Simulation summary

low-density non-crystalline InGaZnO4 (mass density 5.24 g/cm³), O atom (bonded to 1 In, 1 Ga and 1 Zn at 1.85 to 2.11 Å), quenched structure 5, no defects
functional: LAK on r2SCAN geometries
remark: such values missed their lab check; a learned potential made the glass
¹⁷O C_Q: 5.27 MHz